Simulation summary

PET-OMat-S (machine-learned potential) run on Hf₃MnCo₂ (P3̄m1, #164) finished: Voigt–Reuss–Hill shear modulus = 69.76 GPa, Hill Young's modulus E_H = 182.1 GPa, C11 = 244.7 GPa, C12 = 107.7 GPa, C13 = 115.1 GPa, C33 = 236.4 GPa
SevenNet-0 (machine-learned potential) run on Zr₄Ni (I4/mmm, #139) finished: Voigt–Reuss–Hill shear modulus = 5.74 GPa, Hill Young's modulus E_H = 16.90 GPa, Hill-averaged Poisson ratio = 0.473, longitudinal wave speed c_L in a polycrystal = 4.036 km/s, S-wave velocity of the polycrystalline material = 0.918 km/s, θ_D from elastic constants = 113.8 K
PET-MAD-S 1.6 (machine-learned potential) run on CaAgSn₂ (P4/nmm, #129), at the lattice parameters of CaAgBi₂ finished: Voigt–Reuss–Hill shear modulus = 10.55 GPa, Hill Young's modulus E_H = 28.37 GPa, C11 = 49.85 GPa, C12 = 33.47 GPa, C13 = 21.51 GPa, C33 = 33.62 GPa
PBEsol run on Li₃CrH₆ (C2/m, #12) finished: Voigt–Reuss–Hill shear modulus = 27.96 GPa, Hill Young's modulus E_H = 68.81 GPa, largest local spin magnetic moment μ_spin = 2.812 μ_B, Hill-averaged Poisson ratio = 0.231, longitudinal wave speed c_L in a polycrystal = 7.003 km/s, S-wave velocity of the polycrystalline material = 4.144 km/s
MACE-MPA-0 (machine-learned potential) run on PtPd2Cu6 (C2/m) finished: Voigt–Reuss–Hill shear modulus = 50.42 GPa, Hill Young's modulus E_H = 136.0 GPa, Hill-averaged Poisson ratio = 0.349, longitudinal wave speed c_L in a polycrystal = 4.447 km/s, S-wave velocity of the polycrystalline material = 2.142 km/s, θ_D from elastic constants = 302.9 K
PET-OMAD-S (machine-learned potential) run on Hf₃Ir₅ (Pbam, #55) finished: Voigt–Reuss–Hill shear modulus = 106.4 GPa, Hill Young's modulus E_H = 278.3 GPa, Hill-averaged Poisson ratio = 0.308, longitudinal wave speed c_L in a polycrystal = 4.449 km/s, S-wave velocity of the polycrystalline material = 2.346 km/s, θ_D from elastic constants = 309.5 K
PET-OMat-S (machine-learned potential) run on CoNi₂In₃ (P3̄m1, #164) finished: Voigt–Reuss–Hill shear modulus = 35.15 GPa, Hill Young's modulus E_H = 95.57 GPa, C11 = 179.7 GPa, C12 = 87.12 GPa, C13 = 72.79 GPa, C33 = 194.2 GPa
PET-OMat-S (machine-learned potential) run on HfTi3Mo2Ge4 (Amm2) finished: Voigt–Reuss–Hill shear modulus = 83.78 GPa, Hill Young's modulus E_H = 212.5 GPa, Hill-averaged Poisson ratio = 0.268, longitudinal wave speed c_L in a polycrystal = 5.674 km/s, S-wave velocity of the polycrystalline material = 3.194 km/s, θ_D from elastic constants = 417.5 K
PBEsol run on CrCo₃S₄ (P4̄3m, #215) finished: Voigt–Reuss–Hill shear modulus = 17.84 GPa, Hill Young's modulus E_H = 49.57 GPa, C11 = 140.2 GPa, C12 = 41.70 GPa, C44 = 7.57 GPa, Hill-averaged Poisson ratio = 0.389
PBEsol run on ordered Cs₀.₅Rb₀.₅Na₂As (Pmm2, #25) finished: Voigt–Reuss–Hill shear modulus = 8.06 GPa, Hill Young's modulus E_H = 20.48 GPa, Hill-averaged Poisson ratio = 0.270, longitudinal wave speed c_L in a polycrystal = 2.943 km/s, S-wave velocity of the polycrystalline material = 1.652 km/s, θ_D from elastic constants = 171.8 K
PET-OMat-S (machine-learned potential) run on Hf₂IrPtCu₂Al₂ (P4̄m2, #115) finished: Voigt–Reuss–Hill shear modulus = 20.74 GPa, Hill Young's modulus E_H = 59.75 GPa, C11 = 209.9 GPa, C12 = 130.1 GPa, C13 = 160.0 GPa, C33 = 180.2 GPa
PET-MAD-S 1.6 (machine-learned potential) run on Ge₂SnSSe₂ (P3̄m1, #164) finished: Voigt–Reuss–Hill shear modulus = 33.76 GPa, Hill Young's modulus E_H = 84.60 GPa, C11 = 98.47 GPa, C12 = 28.78 GPa, C13 = 43.20 GPa, C33 = 86.79 GPa